| Compound | Space group | System | Theory | E_ads of CO (RPBE) [eV] |
|---|---|---|---|---|
| rhombohedral Sc2In2N | R-3m | (0001) surface | RPBE | -0.01 |